Simulation summary

Within r2SCAN+rVV10, the (321) face of Zr3Pd3Sb4 (zirconium palladium antimonide) [I-43d] (remark: may be polar) is found to have a surface energy of 1.44 J/m².

the Ni2GeO4 (111) surface [Fd-3m] was studied in r2SCAN meta-GGA, where its surface energy equals 1.92 J/m².